Simulation summary

formula  space group  system  theory  remark  result  observed
ThSbSe  P4/nmm  on the lattice of ThSbTe  r2SCAN+SOC  -  near-Fermi-level density of states (DOS, window half-width ≈ 0.2 eV) 0.485 states/eV per atom  -
Pd4Bi3Sb  P-6m2, #187  -  GGA-PBE  -  near-Fermi-level density of states (DOS, window half-width ≈ 0.2 eV) 0.490 states/eV per atom  -
VWS2Se2  -  freestanding sheet  WC  -  near-Fermi-level density of states (DOS, window half-width ≈ 0.2 eV) 0.471 states/eV per atom  -
rutile VO2  -  -  GGA-PBE  -  near-Fermi-level density of states (DOS, window half-width ≈ 0.2 eV) 0.485 states/eV per atom; near-EF spin polarization 90.38 %; highest spin moment of any atom 0.911 Bohr magnetons  -
BiRuO3  R3m, #160  lattice parameters set to BiAlO3 values  r2SCAN+rVV10  -  near-Fermi-level density of states (DOS, window half-width ≈ 0.2 eV) 0.381 states/eV per atom; near-EF spin polarization -81.98 %  -
InN  P-6m2  started as WC type  r2SCAN+D3(BJ)  -  near-Fermi-level density of states (DOS, window half-width ≈ 0.2 eV) 0.087 states/eV per atom  -
ErPt5  P6/mmm, #191  -1.6% uniaxial deformation along [11-20]  GGA-PBEsol  -  near-Fermi-level density of states (DOS, window half-width ≈ 0.2 eV) 1.402 states/eV per atom; near-EF spin polarization -52.84 %; highest spin moment of any atom 2.539 Bohr magnetons; strain energy Es 3.448 meV per atom; uniaxial stress (tension positive) -4.013 GPa  -
CoFe  C2/m, #12  under uniaxial strain of +4.5% in the [010] direction, other dimensions fixed  GGA-PBE  -  near-Fermi-level density of states (DOS, window half-width ≈ 0.2 eV) 0.875 states/eV per atom; near-EF spin polarization -66.96 %; highest spin moment of any atom 2.648 Bohr magnetons; strain energy Es 21.17 meV per atom; uniaxial stress (tension positive) 12.95 GPa  unstrained Fe0.5Co0.5 (alloy): ordered moment 2.9 μB (for Fe, neutron diffraction)
MgAl2CGe  P3m1, #156  +2.4% uniaxial deformation along [0001]  SCAN  -  near-Fermi-level density of states (DOS, window half-width ≈ 0.2 eV) 0.161 states/eV per atom  -
MoCo2  Fd-3m  -  GGA-PBEsol  -  near-Fermi-level density of states (DOS, window half-width ≈ 0.2 eV) 1.645 states/eV per atom; near-EF spin polarization -28.98 %; highest spin moment of any atom 0.722 Bohr magnetons  -
MnCoPdNi  Pmm2, #25  -  revPBE  -  near-Fermi-level density of states (DOS, window half-width ≈ 0.2 eV) 0.711 states/eV per atom; average Fermi velocity 3.140 10⁵ m/s; near-EF spin polarization -49.75 %; highest spin moment of any atom 3.387 Bohr magnetons  -
LiPbAlBi2  Pmmm, #47  -  GGA-PBEsol  doubtful: the k-mesh, or the interpolation on it, may be too coarse  near-Fermi-level density of states (DOS, window half-width ≈ 0.2 eV) 0.517 states/eV per atom  -